Simulation summary

Q: What does r2SCAN shifted to the HSE06 gap give for La₆Ge₂VS₁₄ in P3?
A: The calculated absorption onset relative to the band gap is 0.22 eV, the E_onset (direct absorption, α = 10/μm) is 4.06 eV, the α_direct at λ = 589 nm is 0.00 per μm and the ideal solar cell efficiency for a 0.5 μm thick absorber with direct absorption only is 11.6 %.

Q: What does HSE06 hybrid DFT give for HfFeRuGe in F4̄3m?
A: The calculated minimum direct energy gap is 1.30 eV, the calculated Eg^SOC is 1.24 eV and the calculated lowest direct bandgap including spin-orbit interaction is 1.28 eV.